First-principles data

intermetallic Zr2Co2Sn [Cmmm]; DFT (r2SCAN); bulk modulus: 122 GPa
yttrium palladium phosphide (YPdP) [Pnma]; DFT (r2SCAN); electrons per atom (filled shells, Y 4d): 2.1; band centre from the Fermi level (filled shells, Y 4d): -3.43 eV; electrons per atom (filled shells, Pd 4d): 9.3; band centre from the Fermi level (filled shells, Pd 4d): -3.71 eV; electrons per atom (filled shells, P 3p): 3.9; band centre from the Fermi level (filled shells, P 3p): -4.01 eV
Sc4PdGa2Al [R-3m]; DFT (r2SCAN); absorption of a small sphere in water (400 to 700 nm): 16 μm²/μm³; absorption of a small sphere in water (700 to 1350 nm): 5.7 μm²/μm³
intermetallic Ag6Zn5Sn [P2/m]; DFT (r2SCAN); width of hyperbolic range: 0.00 eV; mean interband ε2 from 800 to 2500 nm: 46
NaSc(CN2)2 [Pbcn]; DFT (r2SCAN); electron density of states mass: 6.6 m_e; effective density of conduction states at 300 K: 4.2e+20 per cm³; distance to the next conduction band: 0.00 eV; hole mass: 1.7 m_e; hole density of states mass: 1.9 m_e; effective density of valence states at 300 K: 6.6e+19 per cm³
lanthanum vanadium germanide (LaVGe3) [P63/mmc]; r²SCAN + spin-orbit coupling; orbital moments (spins along c, V): -0.016 μB; orbital moments (spins along a, V): -0.024 μB
alpha-AlB4Lu; DFT (r2SCAN) (remark: metallic, and in good metals electrons carry most of the heat); bulk over shear modulus: 1.17; longitudinal sound speed: 7.60 km/s; transverse sound speed: 4.80 km/s; mean sound speed: 5.28 km/s; Debye temperature: 736 K; minimum lattice thermal conductivity: 2.1 W/(m K)
Ca2AcBiO6 [R3]; DFT (r2SCAN); electrons per atom (filled shells, Ac 5f): 0.5; band centre from the valence band top (filled shells, Ac 5f): -1.32 eV; electrons per atom (filled shells, O 2p): 5.1; band centre from the valence band top (filled shells, O 2p): -1.33 eV